DFT results

At the r2SCAN meta-GGA level, La2Pd5Cu5 (101) (Cmmm) shows an E_surf of 1.4 J/m^2. According to r2SCAN meta-GGA, Mg2Co3Si (21-31) (R-3m) has an E_surf of 1.9 J/m^2. According to r2SCAN meta-GGA, the (20-21) surface of GdMgIn (P-62m) has an E_surf of 1.1 J/m^2. At the r2SCAN meta-GGA level, the (21-31) surface of ScCuSi (P-62m) shows an E_surf of 1.8 J/m^2. According to r2SCAN meta-GGA, Sc2NiSi3 (10-11) (P6/mmm) (no spin) has an E_surf of 1.5 J/m^2. According to r²SCAN+rVV10, Mg2Al2O5 (301) (Ima2) has an E_surf of 1.7 J/m^2. At the r2SCAN meta-GGA level, half-Heusler MnNiSb (331) (F-43m) shows an E_surf of 1.4 J/m^2. At the r2SCAN meta-GGA level, HfNb3C4 (101) (C2/m) shows an E_surf of 1.7 J/m^2. At the r²SCAN+D4 level, Hf3Se2 (10-12) (P63/mmc) shows an E_surf of 1.7 J/m^2. According to r2SCAN meta-GGA, the (11-21) surface of Ce3Bi2S (P-3m1) has an E_surf of 0.9 J/m^2. At the r2SCAN meta-GGA level, wurtzite-derived beryllium silicon nitride (320) (remark: may be polar) shows an E_surf of 2.8 J/m^2. According to DFT (PBEsol), MgHg2 (211) (I4/mmm) has an E_surf of 0.6 J/m^2. According to r²SCAN+rVV10, Sm3Au3Sb4 (310) (I-43d) (remark: may be polar) has an E_surf of 1.2 J/m^2. At the r2SCAN meta-GGA level, Bi13O20 (111) (I23) shows an E_surf of 0.5 J/m^2. According to r²SCAN+D4, SbTe2 (0001) (P-3m1) has an E_surf of 0.2 J/m^2. At the r2SCAN meta-GGA level, the (114) surface of Ca8Ti7SiO24 (I4/m) shows an E_surf of 1.2 J/m^2. At the r2SCAN meta-GGA level, the (100) surface of Cd2Ta2O7 (Fd-3m) (remark: may be polar) shows an E_surf of 1.5 J/m^2. According to r²SCAN+rVV10, Ca2Ga2O5 (010) (Ima2) has an E_surf of 1.5 J/m^2. At the r2SCAN meta-GGA level, Mg4ZnO5 (101) (C2/m) shows an E_surf of 1.0 J/m^2. At the r2SCAN meta-GGA level, ScNi4Sn (331) (F-43m) (no spin) shows an E_surf of 1.8 J/m^2. According to r2SCAN meta-GGA, the (310) surface of Zr4RuPd (I422) has an E_surf of 1.7 J/m^2. At the r²SCAN+rVV10 level, the (101) surface of ZrIn (P4/mmm) shows an E_surf of 1.6 J/m^2. At the r2SCAN meta-GGA level, Ca2TaMoO6 (10-1) (P21/m) shows an E_surf of 1.4 J/m^2. At the r²SCAN+rVV10 level, Hg3CdTe4 (101) (I-42m) (remark: perhaps lowered by a distortion) shows an E_surf of 0.3 J/m^2.